According to LAK on r2SCAN geometries, an O atom (of a hydroxyl; neighbours Ga at 2.02 Å (which has 6 O), In at 2.23 Å (5 O), In at 2.48 Å (5 O); H at 0.981 Å; 0.98 Å from the defect) at interstitial H (charge +1; as a hydroxyl; nearest metals In at 2.3 Å, Ga at 2.4 Å, In at 2.5 Å, Ga at 2.6 Å and Ga at 2.9 Å) in amorphous-phase InGaZnO4 (remark: such values missed their lab check; a learned potential made the glass) has a C_Q(¹⁷O) of -5.23 MHz and a quadrupolar asymmetry parameter ηQ of 0.25.